DFT results

r2SCAN run on Pd5PtPb14 intermetallic (#107) finished: calculated E_gap = 0.00 eV
rVV10 run on chromium aluminum selenide CrAlSe3 (#36) finished: lowest optical phonon frequency at Γ (imaginary shown as negative) = 54.34 1/cm
r2SCAN+D3(BJ) run on TaWS2Se2 (#8), 2D sheet, 2-layer (remark: doubtful) finished: work function Φ = 5.90 eV
Stillinger-Weber (force field) run on cadmium mercury telluride CdHg2Te3 (#9), (010)-oriented surface, 20.7 Å slab finished: surface formation energy = 0.51 J/m²
vdW-DF-cx run on Ti3Ru2 intermetallic (#123), (110)-oriented surface, 6.5 Å slab (remark: doubtful: it includes the strain energy of another functional's geometry) finished: surface formation energy = 2.83 J/m²
HSE06 run on K2PdH3Cl (#38) finished: calculated E_gap = 3.60 eV
PET-OMat-S+D3(BJ) (machine-learned potential) run on hafnium zirconium sulfide HfZr2S6 (#162) finished: volume per atom = 21.7 Å^3/atom
r2SCAN+SOC run on Sc5SeS5 (#12) finished: density of states within about 0.4 eV of the Fermi energy = 0.378 states/eV per atom